Calculated properties

With DFT-HSE06, we obtain for a nanosheet of SiBiTe3 an ionization potential (IP) of 5.75 eV. Calculations on Ni5Al (P-62m) with DFT-r2SCAN yield a unit cell dimension a of 4.316 Å and a c-axis lattice parameter of 4.033 Å. With DFT-PBEsol, we obtain for URhIn (P-62m) an electronic density of states near the Fermi level (within about 0.2 eV) of 1.988 states/eV per atom, a spin polarisation near the Fermi level of 57.83 % and a maximum local spin moment of 1.710 μ_B. Calculations on neutral antisite Pt on the Mg sublattice (next to 7 Pt and 1 Rh) in Mg3RhPt2 (P-3m1) (48-site supercell) with DFT-r2SCAN yield an electronic density of states near the Fermi level (within about 0.4 eV) of 0.280 states/eV per atom. Calculations on Ga2Te5 (Cmc21) with HSE06+D3 yield an average volume per atom of 32.7 Å³ per atom. Calculations on a nanosheet of SnWMoS6 with DFT-HSE06 yield a calculated largest Eg near the Fermi energy of 0.984 eV and a calculated gap between the highest occupied and lowest unoccupied levels of 0.984 eV. With DFT-r2SCAN, we obtain for the (001) surface of HfNi4P2 (P42/mnm) (3.5 Å film) an electronic density of states near the Fermi level (within about 0.2 eV) of 0.849 states/eV per atom. Calculations on Co3Pt2Al (P4/mmm) with BLYP (remark: doubtful: it includes the strain energy of another functional's geometry) yield an enthalpy of formation of -0.16 eV atom⁻¹. With DFT-PBEsol, we obtain for the Rb4IrO4 (100) surface (I4/m) (12.2 Å thick film) (remark: not the ground state) a net spin moment of 0.33 Bohr magnetons per atom. Calculations on AgCu2 (I4/mmm) with r²SCAN+D4 yield an electronic density of states near the Fermi level (within about 0.4 eV) of 0.273 states/eV per atom. Calculations on the (010) surface of Sr2AuIn3 (Cm) (4.9 Å film) with r²SCAN+SOC yield an electronic density of states near the Fermi level (within about 0.2 eV) of 0.714 states/eV per atom. With DFT-HSE06, we obtain for the Sc2In3N5 (11-20) surface (R3m) (3.5 Å thick film) an E_surf of 1.35 J m-2. With DFT-PBEsol, we obtain for the HfPtZn (100) surface (Cmcm) (4.3 Å thick film) (remark: doubtful) an electronic density of states near the Fermi level (within about 0.2 eV) of 0.709 states/eV per atom. Calculations on the K2NiF4-type Sr2RuO4 (100) surface (5.7 Å thick film) with DFT-HSE06 (remark: doubtful: it includes the strain energy of another functional's geometry) yield an E_surf of 1.17 J m-2. Calculations on SrPbZr3O8 (Cm) with DFT-PBEsol yield an average high-frequency dielectric constant of 4.501 and a n∞ (orientational average) of 2.122. Calculations on the CaMn2NP (100) surface (Cmcm) (7.1 Å thick film) with DFT-PBEsol yield an E_surf of 1.96 J m-2. With DFT-r2SCAN, we obtain for SrCd2PbTe4 (P2/m) an average volume per atom of 32.2 Å³ per atom. Calculations on In incorporated on the Ga sublattice in GaAl3PAs3 (Pmm2) (1 in every 4 substituted) with DFT-HSE06 yield a substitutional energy of 0.29 eV. Calculations on Ni2SiO4 spinel with DFT-PBEsol yield a calculated largest Eg near the Fermi energy of 0.836 eV and a calculated gap between the highest occupied and lowest unoccupied levels of 0.836 eV. With DFT-r2SCAN, we obtain for Cr3CN (Cmcm) an electronic density of states near the Fermi level (within about 0.2 eV) of 0.890 states/eV per atom. With DFT-r2SCAN, we obtain for the Y2Pt (001) surface (Pnma) (13.1 Å thick film) an average nearest-neighbor distance of 2.782 Å, a film thickness (nucleus to nucleus) of 11.73 Å and a minimum nearest-neighbour distance of 2.681 Å. Calculations on the MgCdZnSe3 (10-10) surface (P6_3mc) (7.2 Å thick film) with r²SCAN+D3(BJ) yield an E_surf of 0.48 J m-2. With DFT-r2SCAN, we obtain for a neutral Cu vacancy in La2CuAl3 (P63/mmc) (36-atom cell) a mean radial shift ⟨Δr⟩ of the defect's first neighbours (negative if inward) of 0.086 Å and a max. displacement of host atoms of 0.090 Å. Calculations on the CdSe (001) surface (P4_2/mnm) (8.6 Å thick film) with DFT-HSE06 yield an E_surf of 0.33 J m-2. With DFT-HSE06, we obtain for MgAuZn2 (I4/mmm) an electronic density of states near the Fermi level (within about 0.4 eV) of 0.204 states/eV per atom. Calculations on MnAl5Cd (Ama2) with DFT-r2SCAN yield an average volume per atom of 15.9 Å³ per atom. With DFT-r2SCAN, we obtain for Ge incorporated on the Al sublattice in τ-MnAl (P4/mmm) (1 in every 16 substituted) a substitutional energy of 0.48 eV. Calculations on the Mn2FeCo (11-20) surface (R3m) (4.9 Å thick film) with MACE-MPA-0 (machine-learned potential) yield an E_surf of 2.58 J m-2. With DFT-r2SCAN, we obtain for the ScNb2Si2 (100) surface (P4/mbm) (10.3 Å thick film) an electron work function of 3.83 eV. With r²SCAN+D3(BJ), we obtain for a sheet of CaS2C2O6F6 (R-3) (1 layer) (remark: doubtful: two programs disagree under rVV10) an electron affinity (EA) of 0.91 eV. With DFT-HSE06, we obtain for Mo2W6Cr (Immm) a calculated E_gap of 0.00 eV. Calculations on YAg6Al4 (P-6m2) with AM05 yield an electronic density of states near the Fermi level (within about 0.4 eV) of 0.346 states/eV per atom.